DFT results

MACE-MPA-0 (machine-learned potential) gives a Pb atom occupying a Sn lattice site in Au4In2SnSb in I4/mmm (substitution level 1/4) a ΔE_sub of 0.24 eV. hybrid DFT (HSE06) gives a Ge atom occupying a Te lattice site (3-fold site) in SnSb2Te4 in R-3m (substitution level 1/16) (remark: doubtful: it includes the strain energy of another functional's geometry) a ΔE_sub of 1.32 eV. r2SCAN+D3(BJ)-ATM predicts that a Na atom occupying a Ca lattice site in CaSnO3 (calcium tin oxide) in Pnma (substitution level 1/8) has a ΔE_sub of 5.51 eV. PET-MAD-S 1.6 (machine-learned potential) predicts that a Ge atom occupying a Si lattice site in MgNi2Si2 in I4/mmm (substitution level 1/10) has a ΔE_sub of 0.45 eV. MACE-MPA-0 (machine-learned potential) gives Sn substituting for Zn in kesterite Cu2ZnGeS4 in I-4 (1 in 5) a ΔE_sub of 1.81 eV. DFT (PBEsol) gives P substituting for N in Fe7InN2 in Fm-3m (1 in 8) a ΔE_sub of 1.18 eV. DFT (r2SCAN) gives Te substituting for S (next to 4 Cd) in CdHgSSe in P3m1 (1 in 9) a ΔE_sub of 0.59 eV. optB88-vdW gives a Cd atom occupying a Zn lattice site in La2Zn2AsSbO2 in P4mm (substitution level 1/8) (remark: doubtful: it includes the strain energy of another functional's geometry) a ΔE_sub of 0.22 eV. rev-vdW-DF2 gives Mn substituting for Mo in Mo3Al2C in P4132 (1 in 12) (remark: doubtful: it includes the strain energy of another functional's geometry) a ΔE_sub of -0.01 eV. DFT (r2SCAN) predicts that a W atom occupying a Nb lattice site in HfNb2C3 in P-3m1 (substitution level 1/8) has a ΔE_sub of 1.66 eV. SCAN+rVV10 predicts that Sb substituting for Hg (site 1 of 3) in MgCd3Hg3S7 in P1 (1 in 6) (remark: doubtful: it includes the strain energy of another functional's geometry) has a ΔE_sub of 1.52 eV. MS-B86bl gives Sn substituting for V in rutile VO2 in P42/mnm (1 in 8) (remark: doubtful: it includes the strain energy of another functional's geometry) a ΔE_sub of 2.73 eV. DFT (PBEsol) gives a Si atom occupying a C lattice site (site 1 of 2) in Ti5C3P2 in R-3m (substitution level 1/12) a ΔE_sub of 2.74 eV. GAM predicts that a Pb atom occupying a Cd lattice site in CdCN2 (cadmium cyanamide) in R-3m (substitution level 1/13) (remark: doubtful: it includes the strain energy of another functional's geometry) has a ΔE_sub of 0.17 eV. PET-OMat-S (machine-learned potential) gives a Re atom occupying an Al lattice site in D019 trititanium aluminide (substitution level 1/6) a ΔE_sub of 1.24 eV. DFT (PBEsol) gives a Br atom occupying a N lattice site in RuN2 (ruthenium dinitride) in Pnnm (substitution level 1/16) a ΔE_sub of 2.77 eV. DFT (PBEsol) gives Si substituting for N (next to 4 In and 2 Sc) in YSc2In3N6 in Pmmm (1 in 24) a ΔE_sub of 4.64 eV. DFT (r2SCAN) predicts that a W atom occupying an In lattice site in β-W-type Nb3In (substitution level 1/8) has a ΔE_sub of -0.40 eV. DFT (PBEsol) predicts that P substituting for Se in Cd3Se2Te in Imm2 (1 in 10) has a ΔE_sub of 1.89 eV. DFT (PBEsol) predicts that Sb substituting for Ge (9-fold site) in Sr5Ge3 in I4/mcm (1 in 12) (remark: doubtful: it relaxed to a cell whose proportions differ from the given one's by over 8%) has a ΔE_sub of -0.81 eV. vdW-DF-cx predicts that a Pb atom occupying a Bi lattice site (site 3 of 4) in ScBi4SbTe9 in Cm (substitution level 1/12) (remark: doubtful: it includes the strain energy of another functional's geometry) has a ΔE_sub of 0.10 eV. hybrid DFT (HSE06) gives a Cu atom occupying an Au lattice site in CaPdAu in C2/m (substitution level 1/12) a ΔE_sub of 0.56 eV. r2SCAN+D3(BJ) gives a Te atom occupying a Cl lattice site (next to 1 Ag) in tetragonal double perovskite Cs2AgAuCl6 (substitution level 1/24) (remark: doubtful) a ΔE_sub of 3.01 eV. SOGGA11 predicts that a N atom occupying a C lattice site (site 6 of 6) in Ta2NbSi3C6 in P3m1 (substitution level 1/24) has a ΔE_sub of -0.70 eV. DFT (r2SCAN) predicts that Ge substituting for In in InAsS in P21/m (1 in 8) (remark: doubtful: it relaxed to a cell whose proportions differ from the given one's by over 8%) has a ΔE_sub of 1.27 eV. hybrid DFT (HSE06) predicts that Sn substituting for Ga (site 3 of 4) in InGa4P4As in Imm2 (1 in 12) has a ΔE_sub of 2.07 eV. hybrid DFT (HSE06) predicts that a S atom occupying an O lattice site in ScOF (scandium oxyfluoride) in Pnma (substitution level 1/16) has a ΔE_sub of 4.70 eV. hybrid DFT (HSE06) gives a Hg atom occupying a Zn lattice site in CaMgZn2Al2 in P-3m1 (substitution level 1/12) a ΔE_sub of -0.25 eV. HSE06+D3(BJ) gives a Pb atom occupying an As lattice site in AsP in P2_1/m (substitution level 1/16) (remark: doubtful: it includes the strain energy of another functional's geometry) a ΔE_sub of 0.45 eV. DFT (PBEsol) predicts that a Si atom occupying an As lattice site (site 1 of 2) in Sc6P2As3Sb in P-1 (substitution level 1/9) has a ΔE_sub of 1.92 eV. r2SCAN+D4 gives a P atom occupying a Te lattice site (site 1 of 4) in In7GaTe4Se4 in Pm (substitution level 1/8) (remark: doubtful: it includes the strain energy of another functional's geometry) a ΔE_sub of 1.30 eV. optB88-vdW gives Se substituting for Bi in Ca4Bi2O in I4/mmm (1 in 10) (remark: doubtful: it includes the strain energy of another functional's geometry) a ΔE_sub of -0.66 eV.